Computed values

PET-OMat-S (machine-learned potential) predicts that ordered TiGe$_{0.5}$Si$_{1.5}$ in P2/c (+1% biaxial strain in the (001) plane) has a V/N of 14.9 A^3/atom.

PBE predicts that TiO$_2$ (anatase) (-2.4% biaxial strain in the (001) plane) has an ε$_{zz}$ (z normal to the (001) plane) of 3.865 %.